DFT results

We ran r2SCAN meta-GGA on a Ga atom (bonded to 4 O; 2.67 Å from the defect) at an O vacancy with one H 2.6 Å away (charge -1; as H on metal; the missing O was bonded to 2 In and 1 Ga; the metals nearest to the vacant site are Ga at 1.6 Å, In at 1.9 Å, In at 2.0 Å, Ga at 3.6 Å and In at 3.7 Å) in amorphous In-Ga mixed oxide with a molar In-to-Ga ratio of 1:1 (remark: not checked against measurements; a learned potential made the glass; metals trap two of the electrons, and in HSE06 such forms are almost never as stable as charge +1; without the cell's charged background, about 0.2 eV higher per unit of positive charge; with the core hole its sign may differ) and found that its initial-state Ga 1s binding-energy shift (relative to its element's mean in the defect-free film) is -0.04 eV and its initial-state Ga 1s binding-energy shift (relative to the same atom without the defect) is -0.15 eV.
We ran rev-vdW-DF2 on the splitting of an adsorbed SiH₂SiH₂ molecule into 2 SiH₂ adspecies on Co/Si-terminated CoSi₂(110) (remark: not checked against measurements) and found that its reaction energy (each species adsorbed separately) is 0.42 eV.